Calculations on Na3LiSn2O6 [C2/m, No. 12] with r2SCAN shifted to the HSE06 gap yield a long-wavelength limit of the optical refractive index n∞ of 1.77, an optical dielectric constant of 3.13, a refractive index at a wavelength of 589 nm of 1.80, a zero-frequency electronic birefringence Δn(0) of 0.053, a 589 nm birefringence of 0.057 and a νd of 39.

With r2SCAN shifted to the HSE06 gap, we obtain for BiGaO3 [R3c, No. 161] a long-wavelength limit of the optical refractive index n∞ of 2.30, an optical dielectric constant of 5.27, a refractive index at a wavelength of 589 nm of 2.37, a zero-frequency electronic birefringence Δn(0) of 0.045, a 589 nm birefringence of 0.057 and a νd of 24.

Calculations on Tl2SrF8 [C2/m, No. 12] with r2SCAN shifted to the HSE06 gap yield a long-wavelength limit of the optical refractive index n∞ of 1.68, an optical dielectric constant of 2.82, a refractive index at a wavelength of 589 nm of 1.70, a zero-frequency electronic birefringence Δn(0) of 0.041, a 589 nm birefringence of 0.043 and a νd of 38.

Calculations on KY(CN2)2 [Pbcn, No. 60] with r2SCAN shifted to the HSE06 gap yield a long-wavelength limit of the optical refractive index n∞ of 1.85, an optical dielectric constant of 3.42, a refractive index at a wavelength of 589 nm of 1.90, a zero-frequency electronic birefringence Δn(0) of 0.504, a 589 nm birefringence of 0.556 and a νd of 25.

Calculations on C11H10O2 [P-1, No. 2] with r2SCAN+rVV10 shifted to the HSE06 gap yield a long-wavelength limit of the optical refractive index n∞ of 1.85, an optical dielectric constant of 3.43, a refractive index at a wavelength of 589 nm of 1.93, a zero-frequency electronic birefringence Δn(0) of 0.580, a 589 nm birefringence of 0.702 and a νd of 13.

With r2SCAN shifted to the HSE06 gap, we obtain for AgHgVO4 [C2, No. 5] a long-wavelength limit of the optical refractive index n∞ of 2.20, an optical dielectric constant of 4.84, a refractive index at a wavelength of 589 nm of 2.29, a zero-frequency electronic birefringence Δn(0) of 0.142, a 589 nm birefringence of 0.168 and a νd of 16.

Calculations on Li6FeO4 [P4_2/nmc, No. 137] with r2SCAN+U shifted to the HSE06 gap yield a long-wavelength limit of the optical refractive index n∞ of 1.74, an optical dielectric constant of 3.01, a refractive index at a wavelength of 589 nm of 1.77, a zero-frequency electronic birefringence Δn(0) of 0.016, a 589 nm birefringence of 0.025 and a νd of 29.

Calculations on TlCdVO4 [P21/m] with r2SCAN+rVV10 shifted to the HSE06 gap yield a long-wavelength limit of the optical refractive index n∞ of 2.08, an optical dielectric constant of 4.34, a refractive index at a wavelength of 589 nm of 2.15, a zero-frequency electronic birefringence Δn(0) of 0.092, a 589 nm birefringence of 0.100 and a νd of 21.

Calculations on MnPa2MoO8 [I-4m2, No. 119] with r2SCAN+U shifted to the HSE06 gap yield a long-wavelength limit of the optical refractive index n∞ of 2.32, an optical dielectric constant of 5.40, a refractive index at a wavelength of 589 nm of 2.40, a zero-frequency electronic birefringence Δn(0) of 0.013, a 589 nm birefringence of 0.014 and a νd of 22.

Calculations on Sm2Co(SO4)2(TeO3)2 [P-1, No. 2] with r2SCAN+U shifted to the HSE06 gap yield a long-wavelength limit of the optical refractive index n∞ of 1.81, an optical dielectric constant of 3.29, a refractive index at a wavelength of 589 nm of 1.84, a zero-frequency electronic birefringence Δn(0) of 0.083, a 589 nm birefringence of 0.092 and a νd of 43.

Calculations on SbXe2F9 [Cc, No. 9] with r2SCAN+rVV10 shifted to the HSE06 gap yield a long-wavelength limit of the optical refractive index n∞ of 1.61, an optical dielectric constant of 2.58, a refractive index at a wavelength of 589 nm of 1.63, a zero-frequency electronic birefringence Δn(0) of 0.239, a 589 nm birefringence of 0.265 and a νd of 30.

Calculations on BaZr(BO3)2 [R-3c, No. 167] with r2SCAN shifted to the HSE06 gap yield a long-wavelength limit of the optical refractive index n∞ of 1.77, an optical dielectric constant of 3.13, a refractive index at a wavelength of 589 nm of 1.79, a zero-frequency electronic birefringence Δn(0) of 0.080, a 589 nm birefringence of 0.084 and a νd of 50.

With r2SCAN+rVV10 shifted to the HSE06 gap, we obtain for Rb2Na2GeS4 [C2/c, No. 15] a long-wavelength limit of the optical refractive index n∞ of 1.92, an optical dielectric constant of 3.68, a refractive index at a wavelength of 589 nm of 1.98, a zero-frequency electronic birefringence Δn(0) of 0.018, a 589 nm birefringence of 0.020 and a νd of 20.

Calculations on C7H12N4O5 [P2_1, No. 4] with r2SCAN+rVV10 shifted to the HSE06 gap yield a long-wavelength limit of the optical refractive index n∞ of 1.66, an optical dielectric constant of 2.76, a refractive index at a wavelength of 589 nm of 1.68, a zero-frequency electronic birefringence Δn(0) of 0.216, a 589 nm birefringence of 0.235 and a νd of 44.

Calculations on Li2CaMoF8 [I-4] with r2SCAN+U shifted to the HSE06 gap yield a long-wavelength limit of the optical refractive index n∞ of 1.59, an optical dielectric constant of 2.54, a refractive index at a wavelength of 589 nm of 1.61, a zero-frequency electronic birefringence Δn(0) of 0.015, a 589 nm birefringence of 0.016 and a νd of 44.

With r2SCAN+U shifted to the HSE06 gap, we obtain for CdFe2F6 [P4_2/mnm, No. 136] a long-wavelength limit of the optical refractive index n∞ of 1.55, an optical dielectric constant of 2.40, a refractive index at a wavelength of 589 nm of 1.56, a zero-frequency electronic birefringence Δn(0) of 0.014, a 589 nm birefringence of 0.015 and a direct-transition absorption onset at α = 1 × 10⁴ cm⁻¹ of 5.23 eV.

Calculations on Na6FeH8 [Fm-3m, No. 225] with r2SCAN shifted to the HSE06 gap yield a long-wavelength limit of the optical refractive index n∞ of 1.66, an optical dielectric constant of 2.76, a refractive index at a wavelength of 589 nm of 1.70, a direct-transition absorption onset at α = 1 × 10⁴ cm⁻¹ of 4.17 eV, a computed offset of the absorption onset above the band gap of 1.57 eV and a direct-transition absorption onset at α = 10 × 10⁴ cm⁻¹ of 5.66 eV.

With r2SCAN shifted to the HSE06 gap, we obtain for KTlIrF6 [P-31c, No. 163] a long-wavelength limit of the optical refractive index n∞ of 1.64, an optical dielectric constant of 2.70, a refractive index at a wavelength of 589 nm of 1.81, a zero-frequency electronic birefringence Δn(0) of 0.044, a 589 nm birefringence of 0.203 and a direct-transition absorption onset at α = 1 × 10⁴ cm⁻¹ of 2.10 eV.

With r2SCAN shifted to the HSE06 gap, we obtain for PdSbO4 [P2/c, No. 13] a long-wavelength limit of the optical refractive index n∞ of 2.97, an optical dielectric constant of 8.83, a refractive index at a wavelength of 589 nm of 3.98, a zero-frequency electronic birefringence Δn(0) of 0.308, a 589 nm birefringence of 1.610 and a direct-transition absorption onset at α = 1 × 10⁴ cm⁻¹ of 1.47 eV.

Calculations on CsDySnI6 [P312, No. 149] with r2SCAN+rVV10 shifted to the HSE06 gap yield a long-wavelength limit of the optical refractive index n∞ of 2.06, an optical dielectric constant of 4.26, a refractive index at a wavelength of 589 nm of 2.19, a zero-frequency electronic birefringence Δn(0) of 0.061, a 589 nm birefringence of 0.098 and a νd of 10.

Calculations on C20H10Cl2N2 [C2/c] with r2SCAN+rVV10 shifted to the HSE06 gap yield a long-wavelength limit of the optical refractive index n∞ of 2.06, an optical dielectric constant of 4.23, a refractive index at a wavelength of 589 nm of 2.26, a zero-frequency electronic birefringence Δn(0) of 0.866, a 589 nm birefringence of 1.179 and a direct-transition absorption onset at α = 1 × 10⁴ cm⁻¹ of 2.40 eV.

With r2SCAN+rVV10 shifted to the HSE06 gap, we obtain for BaGa2I8 [C2/m, No. 12] a long-wavelength limit of the optical refractive index n∞ of 2.05, an optical dielectric constant of 4.21, a refractive index at a wavelength of 589 nm of 2.15, a zero-frequency electronic birefringence Δn(0) of 0.064, a 589 nm birefringence of 0.074 and a νd of 13.

With r2SCAN shifted to the HSE06 gap, we obtain for langbeinite-type Ba2Zr2Si3O12 a long-wavelength limit of the optical refractive index n∞ of 1.77, an optical dielectric constant of 3.12, a refractive index at a wavelength of 589 nm of 1.79, a νd of 49, a direct-transition absorption onset at α = 1 × 10⁴ cm⁻¹ of 6.31 eV and a computed offset of the absorption onset above the band gap of 0.17 eV.

Calculations on Ba2CaOsN4 [Pmmn] with r2SCAN shifted to the HSE06 gap yield a long-wavelength limit of the optical refractive index n∞ of 2.95, an optical dielectric constant of 8.73, a refractive index at a wavelength of 589 nm of 2.41, a zero-frequency electronic birefringence Δn(0) of 0.270, a 589 nm birefringence of 1.606 and a direct-transition absorption onset at α = 1 × 10⁴ cm⁻¹ of 1.10 eV.

Calculations on Ge3Te2Se [Pmmn, No. 59] with r2SCAN+rVV10 shifted to the HSE06 gap yield a long-wavelength limit of the optical refractive index n∞ of 7.13, an optical dielectric constant of 50.9, a refractive index at a wavelength of 589 nm of 4.20, a zero-frequency electronic birefringence Δn(0) of 0.997, a 589 nm birefringence of 1.064 and a direct-transition absorption onset at α = 1 × 10⁴ cm⁻¹ of 0.65 eV.

Calculations on C15H14F3N3O3 [P-1, No. 2] with r2SCAN+rVV10 shifted to the HSE06 gap yield a long-wavelength limit of the optical refractive index n∞ of 1.65, an optical dielectric constant of 2.71, a refractive index at a wavelength of 589 nm of 1.67, a zero-frequency electronic birefringence Δn(0) of 0.278, a 589 nm birefringence of 0.305 and a νd of 33.

With r2SCAN+rVV10 shifted to the HSE06 gap, we obtain for (NH4)2SeBr6 [Fm-3m, No. 225] a long-wavelength limit of the optical refractive index n∞ of 2.38, an optical dielectric constant of 5.65, a refractive index at a wavelength of 589 nm of 2.73, a direct-transition absorption onset at α = 1 × 10⁴ cm⁻¹ of 2.59 eV, a computed offset of the absorption onset above the band gap of 0.35 eV and a direct-transition absorption onset at α = 10 × 10⁴ cm⁻¹ of 2.64 eV.

With r2SCAN+U+rVV10 shifted to the HSE06 gap, we obtain for MoF4 [P1, No. 1] a long-wavelength limit of the optical refractive index n∞ of 1.74, an optical dielectric constant of 3.02, a refractive index at a wavelength of 589 nm of 1.77, a zero-frequency electronic birefringence Δn(0) of 0.059, a 589 nm birefringence of 0.068 and a νd of 31.

With r2SCAN+rVV10 shifted to the HSE06 gap, we obtain for MnC10O2N8H8 [P-1, No. 2] a long-wavelength limit of the optical refractive index n∞ of 1.89, an optical dielectric constant of 3.58, a refractive index at a wavelength of 589 nm of 2.09, a zero-frequency electronic birefringence Δn(0) of 0.754, a 589 nm birefringence of 1.113 and a direct-transition absorption onset at α = 1 × 10⁴ cm⁻¹ of 2.59 eV.

Calculations on Tl3OsF8 [P6_3mc, No. 186] with r2SCAN shifted to the HSE06 gap yield a long-wavelength limit of the optical refractive index n∞ of 1.95, an optical dielectric constant of 3.80, a refractive index at a wavelength of 589 nm of 1.80, a zero-frequency electronic birefringence Δn(0) of 0.118, a 589 nm birefringence of 0.101 and a direct-transition absorption onset at α = 1 × 10⁴ cm⁻¹ of 1.71 eV.

With r2SCAN+rVV10 shifted to the HSE06 gap, we obtain for C11H11CuN3O8 [P-1, No. 2] a long-wavelength limit of the optical refractive index n∞ of 1.76, an optical dielectric constant of 3.08, a refractive index at a wavelength of 589 nm of 1.81, a zero-frequency electronic birefringence Δn(0) of 0.378, a 589 nm birefringence of 0.443 and a νd of 17.

With r2SCAN+rVV10 shifted to the HSE06 gap, we obtain for RbLiCaBr4 [P2_1/m, No. 11] a long-wavelength limit of the optical refractive index n∞ of 1.74, an optical dielectric constant of 3.02, a refractive index at a wavelength of 589 nm of 1.77, a zero-frequency electronic birefringence Δn(0) of 0.023, a 589 nm birefringence of 0.023 and a νd of 35.